compound & case & method & remark & core-level C 1s binding-energy shift (relative to C bonded to 2 H and 2 C in gaseous APTES) [eV] \\
\hline
amorphous SiO$_{2}$ bearing 4.1 silicon-bound CH$_{3}$ groups per square nanometer & C atom (in a molecule with no bond to the surface; bonded to 2 H and 2 C) of intact adsorbed (3-aminopropyl)triethoxysilane, coverage 0.69 per nm² & HSE06 ΔSCF on r2SCAN+rVV10 geometries & not checked against measurements; one small patch, and a learned potential made the glass & -0.96 \\